First-principles data

At the r2SCAN+rVV10 with HSE06 band edges level, Te vacancy in MgBe2Te3 [Cc] (site 4a at 0.36 0.23 0.63) (remark: further charges may be stable) shows an unpaired electron number in the q = +2 state of 0.00, an unpaired electron number in the q = +1 state of 1, an unpaired electron number in the q = 0 state of 0.00, an unpaired electron number in the q = -1 state of 1 and an unpaired electron number in the q = -2 state of 0.00.